According to r2SCAN meta-GGA, ZrHgS<sub>2</sub> (#166) has an electron effective mass of 0.38 m₀.
According to r2SCAN+SOC, Rb<sub>2</sub>TeAt<sub>6</sub> (#87) has an electron effective mass of 0.36 m₀.
At the DFT-LDA level, a freestanding sheet of HfTiSnS6 (R3) (number of layers: 2) shows an electron effective mass of 0.52 m₀.
At the PBEsol+U level, Sc<sub>2</sub>CrF<sub>8</sub> (#12) (remark: doubtful) shows an electron effective mass of 2.21 m₀.
At the DFT-LDA level, YPSe<sub>4</sub> (#2) shows an electron effective mass of 0.63 m₀.
Experimentally, CuI (γ, zincblende, F-43m) has an electron mass of 0.3 m_e. According to DFT-LDA, β-copper iodide (#164) has an electron effective mass of 0.20 m₀.
At the rSCAN level, Rb<sub>2</sub>GeClIBr<sub>2</sub> (#71) shows an electron effective mass of 0.12 m₀.
At the DFT (PBEsol) level, Cs<sub>2</sub>AgCoI<sub>6</sub> (#164) shows an electron effective mass of 0.94 m₀.
According to HSE06+D3(BJ), a 2D slab of Th<sub>2</sub>S<sub>2</sub>SeH<sub>2</sub> (#166) (1L nanosheet) has an electron effective mass of 0.53 m₀.
According to LAK, ordered Sc<sub>0.25</sub>Ga<sub>0.25</sub>Al<sub>0.5</sub>N (#6) has an electron effective mass of 0.31 m₀.
According to rev-vdW-DF2, ordered In<sub>0.5</sub>Al<sub>0.5</sub>Se<sub>0.5</sub>S<sub>0.5</sub> (#62) has an electron effective mass of 0.24 m₀.
At the DFT (PBEsol) level, Ag<sub>2</sub>Zn<sub>2</sub>TeO<sub>6</sub> (#12) shows an electron effective mass of 0.48 m₀.
At the r2SCAN meta-GGA level, Pb<sub>2</sub>Ti<sub>4</sub>O<sub>9</sub>ClF (#8) (remark: doubtful) shows an electron effective mass of 2.09 m₀.
According to DFT-LDA, BeZnMg<sub>6</sub>S<sub>8</sub> (#38) has an electron effective mass of 0.24 m₀.
At the HSEsol level, RaSb<sub>2</sub>O<sub>6</sub> (#162) shows an electron effective mass of 0.37 m₀.
According to rVV10, Mg2VI6 (P-31m) (remark: doubtful) has an electron effective mass of 1.45 m₀.
According to r2SCAN meta-GGA, In<sub>4</sub>AlGaP<sub>4</sub>Sb<sub>2</sub> (#8) has an electron effective mass of 0.08 m₀.
At the HSEsol+SOC level, ordered In<sub>0.2</sub>Al<sub>0.8</sub>P<sub>0.8</sub>As<sub>0.2</sub> (#44) (remark: doubtful) shows an electron effective mass of 0.37 m₀.
At the DFT (PBEsol) level, Ca4Zn2Cd2AsP3 (Pm) shows an electron effective mass of 0.35 m₀.
At the r2SCAN+D3(BJ) level, Te<sub>2</sub>Se (#186) shows an electron effective mass of 0.12 m₀.
At the r2SCAN meta-GGA level, MgCd2STeSe (C2/c) shows an electron effective mass of 0.33 m₀.
At the DFT (PBEsol) level, CsBrClF (#186) shows an electron effective mass of 1.03 m₀.
According to r2SCAN+D3(BJ)+SOC, ordered Hg<sub>0.5</sub>Zn<sub>0.5</sub>S (#31) has an electron effective mass of 0.11 m₀.
At the HISS level, NaAg<sub>2</sub>AsO<sub>4</sub> (#121) shows an electron effective mass of 0.40 m₀.
According to r2SCAN meta-GGA, BaHBr2 (Pm) has an electron effective mass of 0.87 m₀.
According to r2SCAN+rVV10, ordered WSe<sub>0.5</sub>Te<sub>1.5</sub> (#8) has an electron effective mass of 0.49 m₀.
At the r2SCAN meta-GGA level, Sr<sub>3</sub>As<sub>2</sub> (strontium arsenide) (#164) (remark: doubtful: it relaxed to a cell whose proportions differ from the given one's by over 8%) shows an electron effective mass of 0.61 m₀.
At the TM level, MgPdO<sub>3</sub> (#148) shows an electron effective mass of 1.77 m₀.
At the SCAN level, Sr<sub>3</sub>PbO<sub>4</sub> (#221) shows an electron effective mass of 0.32 m₀.
According to HSE06 hybrid DFT, InAl4P5 (I-4) (remark: doubtful) has an electron effective mass of 0.32 m₀.
According to r2SCAN meta-GGA, MgZrSe<sub>2</sub> (#194) has an electron effective mass of 0.59 m₀.
According to WC, ordered Cd<sub>0.75</sub>Hg<sub>0.25</sub>Se<sub>0.75</sub>S<sub>0.25</sub> (#38) (remark: doubtful: the gap is so narrow that the bands may be inverted) has an electron effective mass of 0.03 m₀.